Calculated properties

Ba<sub>2</sub>LuOsO<sub>6</sub> (space group Fm-3m) by r2SCAN + SOC => Os orbital moment for magnetization along the c axis -0.087 μ_B, O orbital moment for magnetization along the c axis 0.009 μ_B, orbital moment μ<sub>L</sub> of Os with magnetisation parallel to [110] -0.086 μ_B, orbital moment μ<sub>L</sub> of O with magnetisation parallel to [110] 0.009 μ_B
Fe<sub>4</sub>NiPt (space group Pmmm) by r2SCAN + SOC => Pt orbital moment for magnetization along the c axis 0.086 μ_B
CrSnTe<sub>3</sub> (space group R-3) by r2SCAN + SOC => Cr orbital moment for magnetization along the c axis 0.017 μ_B, orbital magnetic moment of chromium with spins along the a axis 0.012 μ_B, orbital magnetic moment of tellurium with spins along the a axis 0.017 μ_B
FeNi<sub>9</sub>Ga<sub>2</sub> (space group P4/mmm) by r2SCAN + SOC => Fe orbital moment for magnetization along the c axis 0.050 μ_B, orbital magnetic moment of iron with spins along the a axis 0.048 μ_B
tetragonal ZrFeGe2 (space group P4/nmm) by r2SCAN + SOC => Fe orbital moment for magnetization along the c axis 0.062 μ_B, orbital magnetic moment of zirconium with spins along the a axis 0.008 μ_B, orbital magnetic moment of iron with spins along the a axis 0.070 μ_B
Mg<sub>2</sub>CoPt<sub>9</sub> (space group P4/mmm) by r2SCAN + SOC => Co orbital moment for magnetization along the c axis 0.045 μ_B, orbital magnetic moment of cobalt with spins along the a axis 0.045 μ_B
V<sub>2</sub>PtN (space group P6<sub>3</sub>/mmc) by r2SCAN + SOC => orbital magnetic moment of vanadium with spins along the a axis 0.009 μ_B
Ti<sub>4</sub>Co<sub>3</sub>Ir (space group R-3m) by r2SCAN + SOC => Ir orbital moment for magnetization along the c axis 0.019 μ_B, orbital magnetic moment of iridium with spins along the a axis 0.019 μ_B
MnPd4Al (space group C2/m) by r2SCAN + SOC => μ<sub>orb</sub> of Mn (spins ∥ [0.01 −0.27 1]) 0.014 μ_B, μ<sub>orb</sub> of Mn (spins ∥ [0.88 1 0.48]) 0.014 μ_B
CrNi3Pt (space group C2/m) by r2SCAN + SOC => μ<sub>orb</sub> of Cr (spins ∥ [−0.07 0 1]) 0.043 μ_B, μ<sub>orb</sub> of Pt (spins ∥ [−0.07 0 1]) 0.032 μ_B, μ<sub>orb</sub> of Cr (spins ∥ b) 0.014 μ_B, μ<sub>orb</sub> of Pt (spins ∥ b) 0.046 μ_B
Cu2Sb-type manganese aluminum germanide by r2SCAN + SOC => Mn orbital moment for magnetization along the c axis 0.020 μ_B, orbital magnetic moment of manganese with spins along the a axis 0.019 μ_B
CaMg<sub>2</sub>MnS<sub>4</sub> (space group I4/mmm) by r2SCAN + SOC => Mn orbital moment for magnetization along the c axis 0.006 μ_B, orbital moment μ<sub>L</sub> of Mn with magnetisation parallel to [110] 0.005 μ_B